DFT results

1. Na2Li2NpO5 in Cm: PBEsol+U (remark: doubtful: it includes the strain energy of another functional's geometry) E_mix (ref. Na4NpO5 and Li4NpO5, both I4/m) 26.23 meV/atom